Computed values

Compound	Symmetry	Case	Method	Mean bond length d_C–Ga from the defect C to its 4 nearest Ga atoms (64-atom host supercell, 1×1×1 k-mesh) [Å]
zinc-blende GaAs	F-43m	pair made of a substitutional C impurity at the As site and a substitutional Se impurity at the As site, q = 0, point group Cs	PBEsol at r2SCAN's lattice	2.043